DFT results

Compound, System, Method, Remark, Interaction energy ΔE_int at 0.7 Å [eV], Interaction energy ΔE_int at 0.8 Å [eV], Interaction energy ΔE_int at 0.9 Å [eV], Interaction energy ΔE_int at 1 Å [eV], Interaction energy ΔE_int at 1.1 Å [eV], Interaction energy ΔE_int at 1.2 Å [eV]
free pair of neutral vanadium and gold atoms, "state: lowest found, energy reference: free atoms", scalar-relativistic PBE0, not checked against measurements, 726.5, 420.5, 252.4, 155.4, 97.17, 61.39
free pair of neutral boron and chlorine atoms, "state: lowest found, energy reference: free atoms", scalar-relativistic Hartree-Fock, not checked against measurements, 104.0, 66.88, 40.29, 22.71, 11.59, 4.742